{"formula": "Hf–O bond cleavage in HfF3-OHf(OH)3 (a cluster model of HfO2) by F⁻ in aqueous solution", "case": "3 additional explicit H₂O, etchant at 1 mol L⁻¹, path starting with binding of the new group at the metal center", "xc": "ωB97M-V/C-PCM//B3LYP-D4", "remark": "this method missed its lab check; the metal has fewer neighbors than in many solids, so may react far more easily than its film; the metal may hold too few waters; ωB97M-V's barriers on metals are below measured ones; forms with a further bridge, which can be much lower, were left out", "maximum Gibbs energy rise from the reactants or any minimum to a later transition state at 25 °C [kJ/mol]": 81.3, "log10 of the reaction rate per bond in 1/s from the Eyring equation at 25 °C with 1 M etchant": -1.5}
{"formula": "V_N–H complex near the Si3N4/polar Al0.25Ga0.75N interface", "case": "1.2 Å on the a-Si3N4 side of interface 1, Al0.25Ga0.75N(0001) metal face", "xc": "r2SCAN", "remark": "one site in one model; the passivant doesn't stay bonded at the defect; its depth differs with its charge; not checked against measurements", "E_pass (vs. H2 molecules, E_F at Al0.25Ga0.75N midgap, exothermic if negative) [eV]": -0.22}
{"formula": "amorphous gallium zinc oxide with an atomic Ga:Zn ratio of 2:1", "case": "O atom (neighbours Zn at 1.90 Å (which has 4 O), Zn at 1.92 Å (4 O), Zn at 2.02 Å (5 O), Zn at 2.16 Å (5 O); 3.2 Å from the defect) at interstitial H (charge -1; as H on metal; nearest metals Zn at 1.7 Å, Ga at 1.7 Å, Ga at 3.2 Å, Ga at 3.3 Å and Ga at 3.4 Å)", "xc": "HSE06 ΔSCF on r2SCAN geometries", "remark": "not checked against measurements; a learned potential made the glass; usually not the lowest form at this charge; includes a lasting rearrangement of the glass; without the cell's charged background, about 0.2 eV higher per unit of positive charge", "core-electron binding energy shift ΔCEBE of O 1s from the O mean in the defect-free film [eV]": -0.62}
{"formula": "reaction Ir(MeCp)(cod)* + H* → Ir(cod)* + MeCpH* on Ir(100)", "case": "MeCpH: 1-methylcyclopentadiene, cod: 1,5-cyclooctadiene", "xc": "harmonic transition-state theory on RPBE//rev-vdW-DF2", "remark": "the path may rise further; only an estimate, as no saddle converged", "log10 of the forward rate constant in s⁻¹ at 200 °C, per site at unit coverages": 10.2, "log10 of the forward rate constant in s⁻¹ at 300 °C, per site at unit coverages": 10.5, "log10 of the forward rate constant in s⁻¹ at 400 °C, per site at unit coverages": 10.6, "log10 of the site-normalized backward rate constant in s⁻¹ at unit coverages, 300 °C": -11.2}
{"formula": "MgO", "sg": "Fm-3m", "case": "C on O's site, net spin 1 μB at charge +5 and 0 μB at charge +4", "xc": "HISS", "remark": "it has rearranged away from the named sites; one charge is never the lowest (negative U); an unsure charge correction; this method missed its lab check", "(4+/5+) thermodynamic transition level above the valence band edge [eV]": 0.64, "(4+/5+) thermodynamic transition level below the conduction band edge [eV]": 7.17}
{"formula": "a bilayer of GaSe-type Ga2SSe (Se-Ga-Ga-S from the bottom) on ZrS2 sliding from AbC AccA to AbC BaaB stacking", "case": "sites lettered from the bottom, anions in capitals, strained to a common lattice", "xc": "optB86b-vdW", "remark": "not checked against measurements", "lattice constant [angstrom]": 3.669, "Δ(V_vac,top − V_vac,bottom) [mV]": -86.5, "switchable 2D sheet polarization (half the size of the change in dipole per area normal to the plane) [pC/m]": 0.383}
{"formula": "oxygen vacancy near the a-HfO2/a-Al2O3 interface", "case": "4.1 Å from interface 1 in a-Al2O3, coordinated by 3 Al, E_F at the a-HfO2 VBM, chemical potential referenced to O2 molecules", "xc": "HSE06", "remark": "one site in one model; a nearby site is lower; a lower state of another sort isn't counted; a lower structure may be missing; not checked against measurements", "formation energy, charge state +2 [eV]": -1.18}
{"formula": "first transition state (TS1) for aqueous Ga-O scission in the Ga2O3 model cluster GaCl2(H2O)-OGa(OH)2(H2O) by HF in the presence of H3O⁺", "case": "3 further explicit waters, etchant at 1 mol/L, its parts already together, a path on which the metal first binds the new group; at this point: Ga-F forms", "xc": "B3LYP-D4/C-PCM", "Ga–O distance to the leaving group [angstrom]": 1.897, "abs(ν_imag) [cm-1]": 92, "forming Ga–F bond distance [angstrom]": 2.600, "angle of the bond being formed to the leaving-group bond [deg]": 76}
{"formula": "rutile SnO2", "case": "cadmium incorporated on the tin sublattice (Cd_Sn), charge +1, spin 3/2, about C1 symmetry, nucleus: Sn with 6 O at 1.99 to 2.12 Å, 2.12 Å from the atom with the most spin", "xc": "DD-PBE0 on HSE06 geometries", "remark": "the isotropic part lacks core polarization", "isotropic ¹¹⁹Sn hyperfine coupling constant A_iso [MHz]": 46.4, "axial component b of the tin-119 hyperfine tensor (A∥ = A_iso + 2b) [MHz]": 1.52}
{"formula": "gaseous Fe(CO)4(PF3)⁺", "case": "doublet, cation of: tetracarbonyl(trifluorophosphine)iron", "xc": "ωB97X-D3(BJ)", "ZPE correction [eV]": 1.221}
{"formula": "low-density a-InGaZnO4 (ρ = 4.75 g/cm³)", "case": "O atom (neighbours Zn at 1.86 Å (which has 4 O), Zn at 1.91 Å (4 O), In at 2.05 Å (3 O); 5.09 Å from the defect) at an O vacancy holding one H (charge 0; as H on metal; the missing O was bonded to 1 Ga and 2 Zn; nearest metals Ga at 1.7 Å, Zn at 2.8 Å, Zn at 2.8 Å, In at 3.0 Å and In at 3.6 Å)", "xc": "LAK on r2SCAN geometries", "remark": "not checked against measurements; a learned potential made the glass; this form is never the stable one in HSE06", "¹⁷O isotropic hfcc [MHz]": -59.2, "principal ¹⁷O hyperfine coupling constant of smallest magnitude [MHz]": -48.5, "¹⁷O hyperfine tensor eigenvalue of second-largest magnitude [MHz]": -48.8, "largest-magnitude principal value of the ¹⁷O hyperfine tensor [MHz]": -80.3}
{"formula": "interface diffusion of H along the Cu(111)‖3C-SiC(111) coincidence interface (Si-terminated 3C-SiC)", "case": "coincidence-site match of 13:9 surface cells, θ = 13.9°, SiC strain -1.4%, -1.4%", "xc": "r2SCAN", "remark": "this method missed its lab check; an idealized interface", "segregation energy relative to the most stable site in bulk Cu (negative = favourable) [eV]": -0.15}
{"formula": "MoC", "sg": "P-6m2, No. 187", "case": "decohesion between adjacent (10-10) planes, WC structure, interlayer spacing of 1.68 Å at the cleavage plane before separation, one face C-terminated and the other Mo-terminated", "xc": "r2SCAN", "decohesion energy without relaxation at a separation of 0.15 Å beyond the equilibrium interplanar spacing [J m-2]": 0.281, "decohesion energy without relaxation at a separation of 0.3 Å beyond the equilibrium interplanar spacing [J m-2]": 0.935, "decohesion energy without relaxation at a separation of 0.45 Å beyond the equilibrium interplanar spacing [J m-2]": 1.763, "decohesion energy without relaxation at a separation of 0.53 Å beyond the equilibrium interplanar spacing [J m-2]": 2.224, "decohesion energy without relaxation at a separation of 0.6 Å beyond the equilibrium interplanar spacing [J m-2]": 2.629, "decohesion energy without relaxation at a separation of 0.8 Å beyond the equilibrium interplanar spacing [J m-2]": 3.743}
{"formula": "TiB2", "sg": "P6/mmm, No. 191", "case": "niobium incorporated on the titanium sublattice (Nb_Ti)", "xc": "r2SCAN", "q_Bader(Nb) [e]": 1.44, "magnetic moment on the Nb atom [μB]": 0, "Ω_rel [Å³]": 2.2, "shortest niobium-boron distance [angstrom]": 2.40, "shortest niobium-titanium distance [angstrom]": 3.03}
{"formula": "alpha-quartz GeO2", "sg": "P3_121, No. 152", "case": "boron incorporated on the germanium sublattice (B_Ge), total magnetic moment 2 μB for q = +1 and 1 μB for q = 0, metastable configuration at q = +1", "xc": "r2SCAN + one-dimensional multiphonon theory with HSE06 coupling", "remark": "the same atoms are lower as another defect; one charge would lose its carrier to a band; depends on the cell's size; from an extrapolated curve; such values missed their lab check badly, and real capture can be far faster", "hole capture cross section by direct multiphonon emission at 300 K for the defect in charge state 0 [cm²]": 5.7e-18}
{"formula": "Cu(100) (clean surface)", "case": "ordered monolayer of the carboxylic acid C7H5F9O2 (R-COOH → RCOO* + ½ H2, R = 1H,1H,2H,2H-perfluorohexyl)", "xc": "rev-vdW-DF2", "remark": "not checked against measurements; a small difference, which magnifies errors", "ΔE_rxn per additional molecule for a coverage change from 2.25 to 2.63 nm⁻² (exothermic if negative) [eV]": -1.2, "ΔE_rxn per additional molecule for a coverage change from 2.63 to 3.16 nm⁻² (exothermic if negative) [eV]": -1.2}
{"formula": "gas-phase oxygen transfer NbCp(CO)3 + N2O → NbOCp(CO)3 + N2", "xc": "r2SCAN-D4//ωB97X-D3(BJ)", "remark": "the same calculation in ωB97M-V missed its lab check on transition metals' reaction enthalpies", "enthalpy change from reactants to products at 298 K [kJ/mol]": -311.0}
{"formula": "a-In–Ga–Zn–O with cation ratio In:Ga:Zn = 1:3:6", "case": "O atom (bonded to 1 In and 3 Zn; 2.82 Å from the defect) at an O vacancy holding one H (charge +1; as H on metal; the missing O was bonded to 1 Ga and 3 Zn; nearest metals Zn at 1.6 Å, Ga at 2.3 Å, Zn at 2.5 Å, Ga at 3.0 Å and Zn at 3.2 Å)", "xc": "r2SCAN", "remark": "not checked against measurements; a learned potential made the glass; without the cell's charged background, about 0.2 eV higher per unit of positive charge; with the core hole its sign may differ", "O 1s BE shift (initial state only) vs. mean O BE of the defect-free film [eV]": -0.27, "initial-state O 1s core-level shift (CLS) from the same atom's binding energy in the pristine structure [eV]": 0.32}
{"formula": "gas-phase abstraction Pt(CH3)2(cod) + NH2 → Pt(CH2)(CH3)(cod) + NH3", "case": "cod: 1,5-cyclooctadiene", "xc": "transition-state theory with Eckart tunneling on ωB97M-V//ωB97X-D3(BJ)", "remark": "not checked against measurements", "log10 P_rxn (per collision, T = 100 °C, high-pressure limit)": -6.4, "log10 P_rxn (per collision, T = 200 °C, high-pressure limit)": -6.1, "log10 P_rxn (per collision, T = 300 °C, high-pressure limit)": -5.8, "log10 P_rxn (per collision, T = 400 °C, high-pressure limit)": -5.5}
{"formula": "W segregated to the Rh(111)/Ru(0001) coherent interface", "case": "area per solute 0.75 nm², surface cell ratio 1:1, relative rotation 0°, residual Ru strain -0.6% / -0.6%", "xc": "RPBE", "remark": "not checked against measurements; an idealized interface, with no sites tried inside the Ru", "E_seg,min (from a bulk Rh substitutional site, negative if bound) [eV]": 0.16}
{"formula": "O vacancy with added H near the interface of SiO2 on the polar faces of 4H-SiC (model 3)", "case": "d = 0.8 Å into a-SiO2 from interface 1, 4H-SiC(0001) Si face / a-SiO2", "xc": "HSE06", "remark": "one site in one model; the passivant doesn't stay bonded at the defect; this method missed its lab check", "isotropic Si-29 hyperfine coupling constant of the atom with the largest spin density, charge state +2 [MHz]": -247.3}
{"formula": "amorphous indium gallium oxide with an atomic In:Ga ratio of 2:1", "case": "In atom (bonded to 6 O; 3.92 Å from the defect) at an O vacancy (charge 0; the missing O was bonded to 2 In and 1 Ga; nearest metals Ga at 1.6 Å, In at 1.9 Å, In at 2.6 Å, Ga at 3.1 Å and In at 3.6 Å)", "xc": "r2SCAN", "remark": "such values missed their lab check, which had only other elements; a learned potential made the glass", "quadrupole coupling constant C_Q of ¹¹⁵In [MHz]": -204, "electric field gradient asymmetry parameter": 0.39}
{"formula": "otherwise adsorbate-free AlN(10-10) surface", "case": "reaction GeH4(g) + NH2* → NH(GeH3)* + H2(g) (exchange with a surface group; the molecule's Ge atom gives one of its own H atoms to the leaving group, and takes the surface's) at a surface Al atom, N-H at a neighbouring site, 1.23 nm² periodic surface cell", "xc": "transition-state theory on rev-vdW-DF2//r2SCAN+rVV10", "remark": "not checked against measurements; a lower path may exist; the reference surface relaxed to a lower form; the surface rearranged as it relaxed", "log rate (base 10, s⁻¹ per free site) with the gas at 1 Torr as the initial state, at 1100 °C": -3.0, "log rate (base 10, s⁻¹ per free site) with the gas at 1 Torr as the initial state, at 1350 °C": -1.6, "log rate (base 10, s⁻¹ per free site) with the gas at 1 Torr as the initial state, at 1600 °C": -0.6, "decadic logarithm of the kinetic constant in 1/s for an intermediate crossing the barrier at 1100 °C": 3.4, "decadic logarithm of the kinetic constant in 1/s for an intermediate crossing the barrier at 1350 °C": 5.2, "decadic logarithm of the kinetic constant in 1/s for an intermediate crossing the barrier at 1600 °C": 6.5}
{"formula": "single silicon atom on the (100) face of tantalum", "xc": "r2SCAN+rVV10", "remark": "not checked against measurements", "E_ad, free-atom reference (negative for exothermic adsorption) [eV]": -7.036}